Simulation summary

Within hybrid DFT (HSE06), Pb5CdSe3Te3 [#1] is found to have a calculated widest band gap in the vicinity of the Fermi level of 1.115 eV and a calculated gap between the highest occupied and lowest unoccupied levels of 1.115 eV.
Experimentally, ZnGeN2 (Pna21) has a band gap of 3.3 eV (orthorhombic, direct). orthorhombic zinc germanium nitride was studied in optB86b-vdW+U+SOC, where its calculated widest band gap in the vicinity of the Fermi level equals 2.148 eV and its calculated gap between the highest occupied and lowest unoccupied levels equals 2.148 eV.